Calculated properties

Calculations on KTlCl2 (P4/mmm) (gap: HSE06, wavelength: 589, thickness: 500) with an independent-particle absorption spectrum (r2SCAN+rVV10, shifted to HSE06's gap) yield a computed absorption onset offset E_onset − E_g of 0.04 eV, a variation of the optical absorption onset with polarisation of 0.66 eV, an absorption coefficient at 589 nm of 0.00 per μm, a photovoltaic efficiency limit for an absorber thickness of 500 nm of 1.5 % and an Abbe's number of 17.7.

Calculations on Cu₆TaNbS₈ (F4̄3m, cubic) (gap: HSE06, wavelength: 589, thickness: 500) with an independent-particle absorption spectrum (r2SCAN, shifted to HSE06's gap) yield a computed absorption onset offset E_onset − E_g of 0.39 eV, a variation of the optical absorption onset with polarisation of 0.00 eV, an absorption coefficient at 589 nm of 0.00 per μm, a photovoltaic efficiency limit for an absorber thickness of 500 nm of 2.8 %, a refractive index at 589 nm of 2.70 and a Δn at 589 nm of 0.000.

Calculations on FeV₂SbO₈ (Cmmm, orthorhombic) (gap: own, wavelength: 589, thickness: 500) with r2SCAN+U yield a computed absorption onset offset E_onset − E_g of 0.77 eV, a computed Kane energy E_P of the lowest direct interband transition of 0.00 eV, a refractive index at 589 nm of 3.01 and a Δn at 589 nm of 0.511.

With r²SCAN, we obtain for SrCu₂O₃ (Cmmm, orthorhombic) (gap: own, wavelength: 589, thickness: 500) a computed absorption onset offset E_onset − E_g of 0.32 eV, a computed Kane energy E_P of the lowest direct interband transition of 1.16 eV and a Δn at 589 nm of 1.269.

Calculations on SnI₂F₂ (Cmce, orthorhombic) (gap: HSE06, wavelength: 589, thickness: 500) with an independent-particle absorption spectrum (r2SCAN+rVV10, shifted to HSE06's gap) yield a computed absorption onset offset E_onset − E_g of 0.06 eV, a variation of the optical absorption onset with polarisation of 0.51 eV, an absorption coefficient at 589 nm of 2.58 per μm, a photovoltaic efficiency limit for an absorber thickness of 500 nm of 29.2 %, a refractive index at 589 nm of 2.16 and a Δn at 589 nm of 0.950.

With an independent-particle absorption spectrum (r2SCAN+rVV10, shifted to HSE06's gap), we obtain for NaLuS₂ (R3̄m, rhombohedral) (gap: HSE06, wavelength: 450, thickness: 500) a computed absorption onset offset E_onset − E_g of 1.08 eV, a variation of the optical absorption onset with polarisation of 0.03 eV, an absorption coefficient at 450 nm of 0.00 per μm, a photovoltaic efficiency limit for an absorber thickness of 500 nm of 0.0 %, a refractive index at 450 nm of 2.41 and a Δn at 450 nm of 0.163.

Calculations on BaSrAsI (R3m) (gap: G0W0, wavelength: 450, thickness: 500) with an independent-particle absorption spectrum (r2SCAN, shifted to G0W0's gap) yield a computed absorption onset offset E_onset − E_g of 0.06 eV, a refractive index at 450 nm of 2.80 and a Δn at 450 nm of 0.069.

Calculations on NaLi₂Zn₃P₃ (R3m, rhombohedral) (gap: HSE06, wavelength: 589, thickness: 500) with an independent-particle absorption spectrum (r2SCAN, shifted to HSE06's gap) yield a computed absorption onset offset E_onset − E_g of 0.19 eV, a variation of the optical absorption onset with polarisation of 0.12 eV, an absorption coefficient at 589 nm of 0.74 per μm and a photovoltaic efficiency limit for an absorber thickness of 500 nm of 17.4 %.

With an independent-particle absorption spectrum (r2SCAN+D3, shifted to HSE06's gap), we obtain for Ti₂N₂BrCl (Pmmn, orthorhombic) (gap: HSE06, wavelength: 589, thickness: 500) a computed absorption onset offset E_onset − E_g of 0.38 eV, a variation of the optical absorption onset with polarisation of 1.60 eV, an absorption coefficient at 589 nm of 5.26 per μm and a photovoltaic efficiency limit for an absorber thickness of 500 nm of 21.8 %.

Calculations on KLiS2O7 (P1) (gap: HSE06, wavelength: 589, thickness: 500) with an independent-particle absorption spectrum (r2SCAN, shifted to HSE06's gap) yield a computed absorption onset offset E_onset − E_g of 1.19 eV, a refractive index at 589 nm of 1.51 and a Δn at 589 nm of 0.010.

With an independent-particle absorption spectrum (r2SCAN+rVV10, shifted to HSE06's gap), we obtain for TiNBr (Pca21) (gap: HSE06, wavelength: 589, thickness: 500) a computed absorption onset offset E_onset − E_g of 0.24 eV, a variation of the optical absorption onset with polarisation of 0.25 eV, an absorption coefficient at 589 nm of 0.00 per μm, a photovoltaic efficiency limit for an absorber thickness of 500 nm of 4.2 %, a refractive index at 589 nm of 2.37 and a Δn at 589 nm of 0.172.

With an independent-particle absorption spectrum (r2SCAN+rVV10, shifted to HSE06's gap), we obtain for La₄Sn₂BrCl₃ (P3m1, trigonal) (gap: HSE06, wavelength: 589, thickness: 500) a computed absorption onset offset E_onset − E_g of 0.41 eV, a refractive index at 589 nm of 3.03 and a Δn at 589 nm of 2.017.

With an independent-particle absorption spectrum (r2SCAN+rVV10, shifted to HSE06's gap), we obtain for CsNbI₆ (C2/c, monoclinic) (gap: HSE06, wavelength: 589, thickness: 500) a computed absorption onset offset E_onset − E_g of 0.08 eV, a refractive index at 589 nm of 2.29 and a Δn at 589 nm of 0.966.

Calculations on BaLuCuSe₃ (Cmcm, orthorhombic) (gap: HSE06, wavelength: 589, thickness: 500) with an independent-particle absorption spectrum (r2SCAN, shifted to HSE06's gap) yield a computed absorption onset offset E_onset − E_g of 0.79 eV, a refractive index at 589 nm of 2.73 and a Δn at 589 nm of 0.088.

Calculations on Y(BH₄)Br₂ (I222, orthorhombic) (gap: G0W0, wavelength: 589, thickness: 500) with an independent-particle absorption spectrum (r2SCAN+rVV10, shifted to G0W0's gap) yield a computed absorption onset offset E_onset − E_g of 0.62 eV, a variation of the optical absorption onset with polarisation of 0.52 eV, an absorption coefficient at 589 nm of 0.00 per μm, a photovoltaic efficiency limit for an absorber thickness of 500 nm of 0.0 %, a refractive index at 589 nm of 1.79 and a Δn at 589 nm of 0.080.

With an independent-particle absorption spectrum (r2SCAN, shifted to HSE06's gap), we obtain for Ba₂IrH₅ (P4/nmm, tetragonal) (gap: HSE06, wavelength: 589, thickness: 500) a computed absorption onset offset E_onset − E_g of 0.00 eV, a variation of the optical absorption onset with polarisation of 0.02 eV, an absorption coefficient at 589 nm of 15.05 per μm, a photovoltaic efficiency limit for an absorber thickness of 500 nm of 25.6 %, a refractive index at 589 nm of 2.25 and a Δn at 589 nm of 0.635.

With an independent-particle absorption spectrum (r2SCAN+D4, shifted to HSE06's gap), we obtain for BiTeCl (P6₃mc, hexagonal) (gap: HSE06, wavelength: 589, thickness: 500) a computed absorption onset offset E_onset − E_g of 0.32 eV, a variation of the optical absorption onset with polarisation of 0.44 eV, an absorption coefficient at 589 nm of 0.91 per μm and a photovoltaic efficiency limit for an absorber thickness of 500 nm of 18.5 %.

Calculations on CsFeO2 (I-42d) (gap: own, wavelength: 589, thickness: 500) with r2SCAN+U yield a computed absorption onset offset E_onset − E_g of 0.04 eV, a variation of the optical absorption onset with polarisation of 0.03 eV, an absorption coefficient at 589 nm of 0.00 per μm, a photovoltaic efficiency limit for an absorber thickness of 500 nm of 0.5 %, a refractive index at 589 nm of 2.09 and a Δn at 589 nm of 0.040.

With an independent-particle absorption spectrum (r2SCAN, shifted to HSE06's gap), we obtain for BeCO₃ (P3₁21, trigonal) (gap: HSE06, wavelength: 589, thickness: 500) a computed absorption onset offset E_onset − E_g of 0.22 eV, a variation of the optical absorption onset with polarisation of 0.05 eV, an absorption coefficient at 589 nm of 0.00 per μm, a photovoltaic efficiency limit for an absorber thickness of 500 nm of 0.0 %, a refractive index at 589 nm of 1.65 and a Δn at 589 nm of 0.000.

Calculations on Na₃LuSnO₅ (C2/m, monoclinic) (gap: HSE06, wavelength: 589, thickness: 500) with an independent-particle absorption spectrum (r2SCAN, shifted to HSE06's gap) yield a computed absorption onset offset E_onset − E_g of 0.14 eV, a variation of the optical absorption onset with polarisation of 0.06 eV, an absorption coefficient at 589 nm of 0.00 per μm, a photovoltaic efficiency limit for an absorber thickness of 500 nm of 0.0 %, a refractive index at 589 nm of 1.82 and a Δn at 589 nm of 0.074.

Calculations on LiLaB₂O₅ (C222₁, orthorhombic) (gap: HSE06, wavelength: 589, thickness: 500) with an independent-particle absorption spectrum (r2SCAN, shifted to HSE06's gap) yield a computed absorption onset offset E_onset − E_g of 0.24 eV, a variation of the optical absorption onset with polarisation of 0.13 eV, an absorption coefficient at 589 nm of 0.00 per μm, a photovoltaic efficiency limit for an absorber thickness of 500 nm of 0.0 % and an Abbe's number of 64.2.

With an independent-particle absorption spectrum (r2SCAN+U, shifted to HSE06's gap), we obtain for LiMnF4 (P1) (gap: HSE06, wavelength: 589, thickness: 500) a computed absorption onset offset E_onset − E_g of 0.90 eV, a variation of the optical absorption onset with polarisation of 1.65 eV, an absorption coefficient at 589 nm of 0.00 per μm, a photovoltaic efficiency limit for an absorber thickness of 500 nm of 0.3 %, a refractive index at 589 nm of 1.35 and a Δn at 589 nm of 0.021.

With an independent-particle absorption spectrum (r2SCAN+D4, shifted to HSE06's gap), we obtain for PtC2O2Cl2 (Cmcm) (gap: HSE06, wavelength: 589, thickness: 500) a computed absorption onset offset E_onset − E_g of 0.00 eV, a variation of the optical absorption onset with polarisation of 0.35 eV, an absorption coefficient at 589 nm of 0.00 per μm, a photovoltaic efficiency limit for an absorber thickness of 500 nm of 0.0 %, a refractive index at 589 nm of 1.83 and a Δn at 589 nm of 0.256.

Calculations on spinel Y2CdSe4 (Fd-3m) (gap: G0W0, wavelength: 589, thickness: 500) with an independent-particle absorption spectrum (r2SCAN+rVV10, shifted to G0W0's gap) yield a computed absorption onset offset E_onset − E_g of 0.07 eV, a refractive index at 589 nm of 2.60 and a Δn at 589 nm of 0.000.